We ran PBEsol on interfacial diffusion of Mo at the Ir(111)/α-quartz SiO2(0001) coincidence interface with O termination (13:4 surface unit cells, twist angle 13.9°, in-plane strain in SiO2 of -0.4% and -0.4%) (remark: the same calculation in r2SCAN missed its lab check; an idealized interface; metastable, as the host can rebuild around the defect) and found that its excess energy of interstitial or interstitialcy Mo over the most favorable Mo state there is 0.96 eV.